DFT results

formula  case  method  remark  result
2H-MoTe2 (P63/mmc) with Nb on 4.17% of the Mo sites (5.4×10²⁰ cm⁻³)  bulk layered crystal, periodic array of neutral dopants, at the undoped r2SCAN+rVV10 lattice, no spin-orbit coupling  TASK on r²SCAN+rVV10 geometries  not checked against measurements; the sampled k-points may miss some valleys  Fermi level below the valence band edge 0.114 eV; Fermi level below the conduction band edge 1.171 eV
HfS2 (P-3m1) with N on 1.04% of the S sites (3.1×10²⁰ cm⁻³)  bulk layered crystal, periodic array of neutral dopants, at the undoped r2SCAN+rVV10 lattice, no spin-orbit coupling  LAK on r²SCAN+rVV10 geometries  not checked against measurements  Fermi level below the valence band edge (undoped host with as many holes in jellium) 0.063 eV